First-principles data

amorphous oxide with a metal composition of In:Ga:Zn = 4:1:1, 12 Zn atoms, non-defective cell, melt-quench realization 5 by LAK on r2SCAN geometries (remark: such values missed their lab check; a learned potential made the glass) → mean absolute ⁶⁷Zn NQCC (C_Q) over all Zn nuclei 17.5 MHz, average magnitude of C_Q(⁶⁷Zn) for the 6 Zn atoms bonded to 4 O 19.4 MHz, average magnitude of C_Q(⁶⁷Zn) for the 6 Zn atoms bonded to 5 O 15.5 MHz
non-crystalline In-Zn oxide of metal composition In:Zn = 1:2, 48 Zn atoms, non-defective cell, melt-quench realization 6 by r2SCAN with semicore states (remark: such values missed their lab check; a learned potential made the glass) → mean absolute ⁶⁷Zn NQCC (C_Q) over all Zn nuclei 19.8 MHz, average magnitude of C_Q(⁶⁷Zn) for the 42 Zn atoms bonded to 4 O 20.4 MHz, average magnitude of C_Q(⁶⁷Zn) for the 6 Zn atoms bonded to 5 O 15.4 MHz